| Formula | Space group | Theory | Result |
|---|---|---|---|
| hexagonal MgGaAl | P-6m2, #187 | r²SCAN | states at the Fermi level per eV per atom of its element (Ga 4s) 0.087; states at the Fermi level per eV per atom of its element (Ga 4p) 0.32; states at the Fermi level per eV per atom of its element (Al 3p) 0.31 |
| triclinic C24H16F4N2O4 | P-1, #2 | r²SCAN+rVV10 | electrons per atom (filled shells, N 2p) 3.6; band centre from the valence band top (filled shells, N 2p) -3.95 eV; electrons per atom (filled shells, F 2p) 5.2; band centre from the valence band top (filled shells, F 2p) -5.75 eV |
| tetragonal MgTiNi2Bi2 | I-42d, #122 | r²SCAN | mean Bader basin volume (Mg) 6.2 Å³; mean Bader basin volume (Ti) 11.9 Å³; mean Bader basin volume (Ni) 17.8 Å³; mean Bader basin volume (Bi) 30.1 Å³ |
| Rb2KPuF6 | C2/m | r²SCAN | distance to the next valence band of its spin 0.17 eV |